{"formula": "Pb4SnSTe4", "sg": "Cm", "xc": "DFT-PBEsol", "lattice constant a [Å]": 7.716, "lattice parameter b [Å]": 4.456, "lattice constant c [Å]": 18.35, "calculated density [g/cm3]": 7.922, "average nearest-neighbour interatomic distance [Å]": 3.118, "β (conventional cell) [deg]": 98.06}
{"formula": "alpha-lead(II) oxide", "case": "substitutional Lu impurity at the Pb site, substituted fraction x = 1/16", "xc": "r2SCAN+rVV10", "lattice constant a [Å]": 3.985, "lattice constant c [Å]": 4.969, "⟨d⟩ from the doped site to its 4 NNs [Å]": 2.145, "relative change in volume per atom [%]": -0.490}
{"formula": "Fe5Al8", "sg": "I-43m", "case": "Ni substituting for Fe (12-fold site), 1 in 10", "xc": "DFT-r2SCAN", "lattice constant a [Å]": 8.773, "⟨d⟩ from the doped site to its 12 NNs [Å]": 2.606, "relative change in volume per atom [%]": -0.108}
{"formula": "Th3P4-type Np3As4", "case": "substitutional Ti impurity at the Np site, 8.33% Ti doping", "xc": "DFT-PBEsol", "lattice constant a [Å]": 8.305, "⟨d⟩ from the doped site to its 8 NNs [Å]": 2.775, "relative change in volume per atom [%]": -1.722}
{"formula": "LaCoGa6", "sg": "P4/mmm, no. 123", "case": "substitutional Al impurity at the Ga site (next to 2 Co and 3 Ga), substituted fraction x = 1/24", "xc": "DFT-r2SCAN", "lattice constant a [Å]": 4.219, "lattice constant c [Å]": 8.043, "⟨d⟩ from the doped site to its 5 NNs [Å]": 2.539, "relative change in volume per atom [%]": -0.005}
{"formula": "Cd3Zn2Se2Te3", "sg": "Cm", "case": "Au substituting for Cd (next to 4 Se), 1 in 9", "xc": "DFT-r2SCAN", "lattice constant a [Å]": 7.585, "lattice parameter b [Å]": 4.378, "lattice constant c [Å]": 18.05, "⟨d⟩ from the doped site to its 4 NNs [Å]": 2.608, "relative change in volume per atom [%]": -0.965}
{"formula": "Ga7As2Sb5", "sg": "Cm, no. 8", "case": "substitutional Sn impurity at the Sb site (site 5 of 5), substituted fraction x = 1/15", "xc": "DFT-r2SCAN", "lattice constant a [Å]": 7.357, "lattice parameter b [Å]": 4.246, "lattice constant c [Å]": 24.41, "⟨d⟩ from the doped site to its 4 NNs [Å]": 2.602, "relative change in volume per atom [%]": -0.066}
{"formula": "Ni15In4Sn", "sg": "P4/mmm, no. 123", "case": "substitutional Ga impurity at the In site (site 2 of 2), 12.5% Ga doping", "xc": "DFT-PBEsol", "lattice constant a [Å]": 3.673, "lattice constant c [Å]": 18.28, "⟨d⟩ from the doped site to its 12 NNs [Å]": 2.529, "relative change in volume per atom [%]": -1.156}
{"formula": "La2Au4Ag3", "case": "(001)-oriented slab, approximately 7 Å thick, indexed in the unit cell of the ordered structure", "xc": "DFT-PBEsol", "lattice constant a [Å]": 5.472, "lattice parameter b [Å]": 9.415, "average nearest-neighbour interatomic distance [Å]": 2.881, "vertical distance between the top and bottom atoms [Å]": 4.804}
{"formula": "Sc3Au2Ga4", "sg": "C2/m, no. 12", "case": "substitutional Zn impurity at the Ga site (next to 1 Au and 2 Ga), substituted fraction x = 1/16", "xc": "DFT-r2SCAN", "lattice constant a [Å]": 10.11, "lattice parameter b [Å]": 4.369, "lattice constant c [Å]": 8.161, "⟨d⟩ from the doped site to its 3 NNs [Å]": 2.522, "relative change in volume per atom [%]": -0.141}
{"formula": "IrSn", "sg": "P-3m1, no. 164", "case": "substitutional Al impurity at the Sn site, substituted fraction x = 1/18", "xc": "DFT-r2SCAN", "lattice constant a [Å]": 3.964, "lattice constant c [Å]": 5.647, "⟨d⟩ from the doped site to its 6 NNs [Å]": 2.577, "relative change in volume per atom [%]": -1.029}
{"formula": "selenium dioxide (SeO2)", "sg": "P212121, no. 19", "case": "substitutional Sb impurity at the Se site, substituted fraction x = 1/8", "xc": "HSE06+D3", "lattice constant a [Å]": 4.257, "lattice parameter b [Å]": 5.254, "lattice constant c [Å]": 8.164, "⟨d⟩ from the doped site to its 3 NNs [Å]": 2.005, "relative change in volume per atom [%]": 0.331}
{"formula": "Al7NAs6", "sg": "R3, no. 146", "case": "substitutional Mg impurity at the Al site (site 1 of 3), substituted fraction x = 1/21", "xc": "DFT-r2SCAN", "lattice constant a [Å]": 10.22, "lattice constant c [Å]": 9.563, "mean separation between the doped site and its nearest neighbour (NN) [Å]": 2.124, "relative change in volume per atom [%]": 0.865}
{"formula": "Ti6Pb2O", "sg": "P-3m1, no. 164", "case": "substitutional In impurity at the Pb site, substituted fraction x = 1/6", "xc": "DFT-PBEsol", "lattice constant a [Å]": 5.926, "lattice constant c [Å]": 4.755, "⟨d⟩ from the doped site to its 12 NNs [Å]": 2.943, "relative change in volume per atom [%]": -0.408}
{"formula": "Ga14CuTe19", "sg": "R3", "xc": "DFT-PBEsol", "lattice constant a [Å]": 13.96, "lattice constant c [Å]": 17.42}
{"formula": "CaNiGa4", "sg": "Pmma, no. 51", "case": "substitutional Au impurity at the Ni site, substituted fraction x = 1/4", "xc": "DFT-r2SCAN", "lattice constant a [Å]": 7.589, "lattice parameter b [Å]": 4.008, "lattice constant c [Å]": 7.065, "⟨d⟩ from the doped site to its 9 NNs [Å]": 2.706, "relative change in volume per atom [%]": 3.890}